First-principles data

crystal; space group; case; theory; remark; result
NbMoS₂Se₂; P-1, #2; -; PBEsol; -; density of states N(E) averaged over approximately E_F ± 0.4 eV 0.565 states/eV per atom
(111) AuCu3-type YPd₃ surface; -; film 11.7 angstroms in thickness; HSE06; doubtful: it includes the strain energy of another functional's geometry; surface energy σ 1.41 J/m2
magnesium chromate; C2/m, #12; neutral V_O defect (site 2 of 5), 24-atom supercell; PBEsol+U; -; "net spin magnetic moment per cell 2 Bohr magnetons; maximum site-projected spin moment 2.239 Bohr magnetons"
Ag₃TaSSe₃; R3m, #160; neutral Agᵢ defect, 32-atom supercell, elemental reference states; HSE06; doubtful: it includes the strain energy of another functional's geometry; E_form 1.77 eV
CaNi2Ga2; P4/nmm; (100) surface, 6.2 Å film; WC; -; vacuum work function 3.60 eV
(001) V₇W₂Mo₂ surface; C2/m, #12; film 17.1 angstroms in thickness; r2SCAN+rVV10; -; density of states N(E) averaged over approximately E_F ± 0.2 eV 0.933 states/eV per atom
AuGaTe₂; Ibam, #72; -; r2SCAN+D3(BJ); doubtful: the gap is so narrow that the bands may be crossed or inverted; calculated bandgap energy 0.03 eV
(11-20) Na₃LuCl₆ surface; R-3, #148; film 14.0 angstroms in thickness; PET-OMAD-S (machine-learned potential); -; surface energy σ 0.22 J/m2
PtPd₉Zn₂; P4/mmm, #123; Ag_Pd defect (site 1 of 4), sublattice concentration 1/36; r2SCAN; -; energy of substitution 0.07 eV
V₆MoAl; Pm-3, #200; -; r2SCAN; -; a-axis lattice constant 4.796 Å
Ti₁₂C₃ON₂; Cmm2, #35; -; r2SCAN; -; volume per atom 12.7 Å^3/atom
Zr3NbBi; C2/m; (001) surface, 11.0 Å film; r2SCAN; -; surface energy σ 0.76 J/m2
Ni₄AuS₈; F-43m, #216; -; vdW-DF-cx; -; density of states N(E) averaged over approximately E_F ± 0.4 eV 0.559 states/eV per atom
(100) KAuCl₂ surface; C2/m, #12; film 16.3 angstroms in thickness; WC; doubtful: it includes the strain energy of another functional's geometry; surface energy σ 0.06 J/m2
(010) Hf₂TiMoN₂ surface; Amm2, #38; film 11.2 angstroms in thickness; HISS; -; calculated bandgap energy 0.00 eV
Cd₃Hg₂Te₅; Cm, #8; neutral Te_Hg defect (site 2 of 2), 30-atom supercell, elemental reference states; HSE06; doubtful: it includes the strain energy of another functional's geometry; E_form 1.93 eV